First-principles data

PW91 run on corundum-type In2S3 finished: calculated energy band gap = 0.3 eV; vs lab value: In2S3 (I41/amd): band gap = 1.96 eV
PBEsol+D3 run on SnO (Pmn21) (remark: doubtful: it relaxed to a cell whose proportions differ from the given one's by over 8%) finished: calculated lowest direct band-gap energy E_dir = 1.510 eV; vs lab value: SnO (P4/nmm): smallest direct gap = 2.5 eV